DFT results

compound; space group; method; excess enthalpy over a mechanical mixture of I-42m MgAg2SnTe4 and I-42m MgAg2SnSe4 [meV/atom]
MgAg2SnTe2Se2; Fmm2; GGA-PBEsol; 10.70